## rhombohedral PbRuAs₂ (R3m), under 4 GPa pressure
PET-OMAD-S (machine-learned potential) results
average volume per atom: 23.4 Å^3/atom

## matlockite-type BaFCl (P4/nmm), under 4.5 GPa pressure
r²SCAN results
computed bandgap energy: 5.81 eV